Computed values

HSE gives an O vacancy near the interface of orthorhombic Hf0.5Zr0.5O2(100) on amorphous Al2O3 (5.1 Å into the amorphous Al2O3 from interface 1, at a site bonded to 3 Al) (remark: one site in one model; shallow levels aren't counted; a nearby site is lower; a lower state of another sort isn't counted; a lower structure may be missing) a stable charge state with the Fermi level at the VBM of orthorhombic Hf0.5Zr0.5O2 of 2 e and a q_stable at EF = E_CBM of orthorhombic Hf0.5Zr0.5O2 of 0.00 e. HSE gives O interstitial defect in the vicinity of the orthorhombic Hf0.5Zr0.5O2(100)/a-SiO2 interface (host a-SiO2, depth from interface 1: 4.4 Å, bonded neighbors: 2 Si at q = 0, 2 Si at q = -2) (remark: one site in one model; shallow levels aren't counted; the defect moves or rebonds away from this site; its depth differs with its charge) a stable charge state with the Fermi level at the VBM of orthorhombic Hf0.5Zr0.5O2 of 0.00 e and a q_stable at EF = E_CBM of orthorhombic Hf0.5Zr0.5O2 of -2 e.